Relaxed structures from a DFT study of the gas-phase protolysis W(OH)2Cl3 + H2O → W(OH)3Cl2 + HCl

They can include metastable forms and fragments. Learned potentials proposed many of the starting structures.

A free molecule (3 Cl, 2 H, 2 O and 1 W atoms, doublet), relaxed in ωB97X-D3(BJ):
8
pbc="F F F"
W 0.28 -0.101 0.166
Cl -2.087 -0.169 0.075
Cl 0.295 -1.403 2.003
Cl 2.558 0.068 0.098
O 0.084 1.702 0.53
H -0.777 2.135 0.446
O 0.239 -1.052 -1.42
H -0.592 -1.18 -1.899

A free molecule (2 Cl, 3 H, 3 O and 1 W atoms, doublet), relaxed in ωB97X-D3(BJ):
9
pbc="F F F"
W -0.134 0.268 0.23
Cl -1.05 1.982 1.429
Cl 0.835 -1.537 -1.013
O -0.898 0.839 -1.386
H -0.682 0.278 -2.148
O -1.131 -1.035 1.104
H -0.922 -1.975 1.032
O 1.608 0.867 0.476
H 2.373 0.313 0.276

The reactants' complex (3 Cl, 4 H, 3 O and 1 W atoms, doublet), relaxed in ωB97X-D3(BJ):
11
pbc="F F F"
W -0.3 -0.377 0.501
Cl -2.569 -0.273 0.118
Cl -0.461 -1.408 2.515
Cl 2.119 -0.138 0.459
O -0.183 1.37 1.144
H 0.641 1.823 1.356
O 0.061 -1.884 -0.498
H 0.878 -2.19 -0.907
O -0.12 0.655 -1.511
H 0.743 1.099 -1.541
H -0.809 1.324 -1.636
